Calculated properties

Crystal, Space group, Case, Theory, Result
ordered Cs0.75K0.25I, Pm-3m, -, DFT (PBEsol), bulk modulus 10 GPa
rock-salt ZrC, Fm-3m, +2.25% shear strain between [110] and [001], CHGNet 0.3.0 (machine-learned potential), energy relative to the unstrained cell 2.049 meV/atom; shear stress 1.899 GPa